1. Pb4 Pt1 S4 Se1 (space group #166): MACE-MPA-0 (machine-learned potential) volume per atom 24.8 Å^3/atom
2. S5 Sn1 Zn4 (space group #44): DD-RSH-CAM+SOC theoretical band-gap energy 1.73 eV
3. Si1 Sr1 Y1 (space group #129), cell parameters taken from SrYGa: HSE06 density of electronic states g(E) within roughly 0.2 eV on either side of the Fermi level 0.658 states/eV per atom
4. Y2InN (space group P63/mmc): PET-OMat-S (machine-learned potential) elastic tensor component C44 45.94 GPa, Poisson's ratio (Hill) 0.240, polycrystalline longitudinal sound velocity 4.985 km s⁻¹, aggregate shear-wave velocity VS 2.915 km s⁻¹, θD from elastic constants 347.7 K
5. B2 Ca1 O3 S3 Zr1 (space group #1): r2SCAN volume per atom 15.3 Å^3/atom
6. alpha-O (space group #12), 1.5 GPa: HSE06+D3 magnetic moment per atom 1.00 μB/atom
7. CsLi2LaI6 (space group R3): r2SCAN formation enthalpy -1.73 eV per atom
8. Ca1 Cd1 S4 Zn2 (space group #38), ε_[100] = +1.5%, uniaxial: HSE06 theoretical direct gap Eg,dir 2.787 eV